- monoclinic hafnium oxide [P2₁/c, no. 14], complex formed by an aluminum atom occupying a hafnium lattice site and an aluminum atom occupying a hafnium lattice site (AlHf–AlHf), μ_tot(q = 0) = 0 μB, μ_tot(q = -1) = 1 μB, q = -1 in a metastable atomic configuration: DD-r2SCAN (remark: a lower electronic state was found; one charge is never the lowest (negative U); from an extrapolated curve; such barriers missed their lab check, and real ones can be far lower) ΔE_b for electron capture, q = 0 (classical, from potential energy curves along the configuration coordinate) 0.02 eV, nonradiative electron capture barrier in the Marcus approximation, charge state 0 before capture 0.00 eV